Simulation summary

a single Mo adatom on Mo(110) with Ru in a quarter of its top layer by r2SCAN+rVV10 (remark: the added element's arrangement is assumed) => shortest distance to an Mo atom at the transition state of the lowest-barrier hop 2.26 Å, height h at the TS of the most favorable hop, above the top atom of the clean surface 1.77 Å, q_Bader(TS), lowest-barrier hop 0.00 e, size of the adatom's Hirshfeld spin moment at the activated state of the easiest hop 0.00 μB